Computed values

Task: estimate the r²SCAN result for In5Y3O12 [Ia-3d].
Answer: average on-site force constant of Y 154 N/m, average on-site force constant of In 314 N/m and average on-site force constant of O 184 N/m

Task: estimate the r2SCAN+rVV10 result for Au3Na2RbAs2 [R-3m].
Answer: average on-site force constant of Rb 34 N/m, average on-site force constant of Na 20 N/m, average on-site force constant of Au 104 N/m and average on-site force constant of As 118 N/m

Q: What does r2SCAN+U give for AuCr3O8 [C2/m]?
A: The average on-site force constant of Au is 178 N/m, the average on-site force constant of Cr is 723 N/m and the average on-site force constant of O is 269 N/m.

Task: estimate the r2SCAN+rVV10 result for CuBiS2 [Pnma].
Answer: average on-site force constant of Bi 113 N/m, average on-site force constant of Cu 63 N/m and average on-site force constant of S 116 N/m